Calculated properties

## SrCa3Ir2Ag2N2 (space group Pmna)
DFT (LDA) results
density of states within about 0.4 eV of the Fermi level: 0.382 states/eV per atom

## Co4Si (space group I4/m), ↑↓↑↓ spin stacking of (001) planes
WC results
density of states within about 0.4 eV of the Fermi level: 1.529 states/eV per atom
largest spin moment on one atom: 0.005 μB

## InPd4BiSb2 (space group Cm), ordered variant in Imm2
HISS results
density of states within about 0.4 eV of the Fermi level: 0.321 states/eV per atom

## TaNb2Ni2Al7 (space group Cm), under uniaxial strain of +1.5% in the [010] direction
DFT-HSE06 results
density of states within about 0.4 eV of the Fermi level: 0.379 states/eV per atom

## Ti2Ru2CoCuAl2 (space group P-4m2), P-4m2 atomic arrangement with 33% mixed pairs
DFT-HSE06 results
density of states within about 0.4 eV of the Fermi level: 0.268 states/eV per atom

## ZnS2C2Se6F6 (space group R-3)
DFT (LDA) results
density of states within about 0.4 eV of the Fermi level: 0.144 states/eV per atom

## SnSi6C3Ge4 (space group R3m)
DFT-r2SCAN results
density of states within about 0.4 eV of the Fermi level: 0.083 states/eV per atom

## MgLu2B6 (space group P6/mmm), P6/mmm atomic arrangement with 67% mixed pairs
WC results
density of states within about 0.4 eV of the Fermi level: 0.265 states/eV per atom